DFT results

When orthorhombic BaCuSn2 (space group Cmcm, No. 63) is calculated with r2SCAN, the total magnetic moment per atom is 0.00 μB/atom.
When rhombohedral La4ON2 (space group R-3m, No. 166) (no spin) is calculated with r2SCAN+rVV10, the volume per atom is 21.0 Å3/atom.
We ran r2SCAN on tetragonal SrTa2Ir2 (space group I4/mmm, No. 139) and found that its bulk modulus is 142 GPa.
When In7ZrV8O32 (space group C2/m) is calculated with PBEsol, the bulk modulus is 78 GPa.